First-principles data

Calculations on a defect pair of a Sc-for-Hf substitution and a Nb-for-Hf substitution in monoclinic HfO2 (space group P21/c) (charge -1, spin 1/2, about C1 symmetry, nucleus: Hf with 7 O at 2.05 to 2.26 Å, 3.29 Å from the atom with the most spin) with PBEsol on HSE06 geometries yield a Voronoi spin population of the atom of 0.001 electrons.